Simulation summary

[r²SCAN+rVV10] tetragonal Cd₃TeI₄ in I4̄m2, #119: bulk modulus K = 16 GPa
[r2SCAN] Al2Se3 in Imm2: net magnetization = 0.00 μB per atom
[r2SCAN] tetragonal Hf₂Os₄InSb in P4/mmm, #123: bulk modulus K = 239 GPa
[r2SCAN] orthorhombic MgAl₂Ta₂WN₆ in Cmcm, #63: formation enthalpy = -1.28 eV/atom
[r2SCAN] UAl3 in I4/mmm: largest local moment = 2.42 μB, net magnetization = 0.00 T, absolute value of the spin polarization at E_F = 0.00 %, energy of the lowest non-ferromagnetic order relative to the ferromagnetic state = -129 meV per magnetic atom
[r2SCAN] cubic Mg₃ZnN in Pm3̄m, #221: bulk modulus K = 79 GPa
[r²SCAN+rVV10] Ba2BiGaO6 in Fm-3m, (210) surface: surface energy = 1.26 J/m²
[r2SCAN] hexagonal Lu₂PtSi₃ in P6/mmm, #191: bulk modulus K = 123 GPa
[r2SCAN] Ir2In2Sn in Pcca: cell volume per atom = 19.6 A^3/atom
[r2SCAN] orthorhombic ThGeO in Pmmm, #47: bulk modulus K = 117 GPa
[r²SCAN+U] monoclinic TiV₂MoO₁₀ in P2₁, #4, element: Li: mean lithium binding energy at interstitial sites = 3.03 eV, average lithium insertion voltage = 3.03 V, volumetric swelling on lithium uptake = -3.2 %, lithium atoms accommodated per host formula unit = 1, energy above competing phases after full Li insertion = 35 meV/atom
[r2SCAN] monoclinic CrNb₄V₂SiO₂₀ in P2, #3: computed energy gap = 1.64 eV
[DD-r²SCANH with spin-orbit coupling] orthorhombic Zn₅S₃F₄ in C222₁, #20: computed energy gap = 4.16 eV
[r²SCAN+U] Zn4Fe2O7 in P2/m: formation enthalpy = -1.57 eV/atom
[r2SCAN] monoclinic Cs₂Rb₃Sr₂Ta₂O₈F₃ in C2, #5: high-frequency dielectric constant ε_∞ (r2SCAN) = 2.39
[HSE06] monoclinic PbTa₂N₂Cl₆ in C2/m, #12: computed E_g (direct) = 3.39 eV, computed E_gap with SO coupling = 3.21 eV